| Compound | Symmetry | System | Functional | Remark | Result |
|---|---|---|---|---|---|
| ordered CdS0.6Se0.4 | Imm2, #44 | neutral vacancy on the selenium sublattice, 30-atom host supercell | HSE06 | - | calculated widest gap near the Fermi level 2.056 eV; calculated gap between filled and empty levels 2.056 eV |
| BaTiS4 | C2/c, #15 | (001) face, 11.1 Å slab | HSE12 | - | electron affinity 3.49 eV |
| Sr3ZnIn | Cmcm | - | PBEsol | without LO-TO splitting | highest zone-center phonon frequency 126 cm⁻¹ |
| Mg3RhPt2In3 | P31m, #157 | neutral antisite magnesium on the indium sublattice, 54-atom host supercell | PBEsol | - | mean outward shift of the defect site's first shell of neighbours -0.008 Å; largest shift of a host atom 0.088 Å |